DFT results

According to HISS, the Au<sub>Si</sub>–In<sub>Si</sub> center in diamond cubic silicon (spin magnetic moments of 1 and 2 μB in charge states +1 and 0, respectively) (remark: the spin is unsure; such values missed their lab check) has a spectral width of the emission at T = 0 K (e⁻ capture, initial q = +1) of 0.09 eV.

At the DFT-r2SCAN level, a free-standing 4.04 nm thick (100) film of Ir (Fm-3m) (21 atomic layers, 300 K, current along [001]) (remark: not checked against measurements; a lower magnetic state may have been missed) shows a ballistic conductance per unit width at E − E<sub>F</sub> = -0.2 eV of 87.6 G₀/nm, a ballistic conductance per unit width at E − E<sub>F</sub> = -0.1 eV of 88.5 G₀/nm, a ballistic conductance per unit width at E − E<sub>F</sub> = +0.1 eV of 92.9 G₀/nm and a ballistic conductance per unit width at E − E<sub>F</sub> = +0.2 eV of 94.5 G₀/nm.